First-principles data

According to BEEF-vdW, the (001) face of Zr$_2$BN (Cmcm) (6.4 Å film) has a work function Φ of 3.58 eV. At the rev-vdW-DF2 level, a two-dimensional (2D) nanosheet of Pt$_3$SeS$_5$ (remark: doubtful) shows a valence band maximum below the vacuum level of 6.24 eV. According to MACE-MPA-0 (machine-learned potential), a neutral Ge vacancy in La2GeS5 (Pbam) (32-atom cell, from the pure elements) has an E$_f$ of 2.08 eV. According to DFT (r2SCAN), the Va$_\text{Ga}^{0}$ defect (3-fold site) in Al$_4$Ga$_2$N$_3$P$_3$ (P3m1) (48-atom cell) has an average outward displacement of the defect's nearest neighbors of 0.344 angstrom and a max. displacement of host atoms of 0.349 angstrom. According to AM05, the (010) face of Au$_2$NiLa$_2$ (C2/m) (4.0 Å film) has a calculated band gap of 0.00 eV. According to DFT (r2SCAN), Sn$_2$AgYS$_4$ (P2/m) has a lattice parameter a of 6.849 angstrom, a length of lattice vector b of 4.021 angstrom, a unit-cell edge length c of 7.111 angstrom, a density of 5.048 g/cm3, an average nearest-neighbor distance ⟨d$_{NN}$⟩ of 2.803 angstrom and a conventional unit-cell parameter β of 109.2 deg. According to DFT (LDA), the Va$_\text{C}^{0}$ defect (next to 6 Ti) in MoTi$_7$C$_4$ (R3m) (24-atom cell) has an electronic density of states near the Fermi level (within about 0.4 eV) of 0.820 states/eV per atom. At the SOGGA11 level, Sc$_2$AsPO$_6$ (R3m) shows a VRH shear modulus G of 16.77 GPa, a Young's modulus (Voigt–Reuss–Hill average) of 46.51 GPa, an elastic stiffness c11 of 143.8 GPa, an elastic stiffness c12 of 76.53 GPa, an elastic stiffness c13 of 41.25 GPa and an elastic stiffness c33 of 70.66 GPa. At the hybrid DFT (HSE06) level, β-LaS$_2$ shows a calculated band gap of 1.30 eV. According to PET-MAD-S 1.6 (machine-learned potential), VSiGe (P3212) has a V/N of 13.3 Å³ per atom. According to BEEF-vdW, ordered Ta$_{0.5}$Nb$_{0.5}$Mo$_{0.5}$W$_{0.5}$Se$_4$ (Pm) (remark: doubtful: the cells may differ in a second way, such as a distortion that only some of them made, so their differences needn't come from the stated change) has an electronic density of states near the Fermi level (within about 0.4 eV) of 0.386 states/eV per atom. At the DFT (LDA) level, Al$_4$Ni$_2$TaTi (Pmm2) shows a formation energy per atom of -0.34 eV/atom.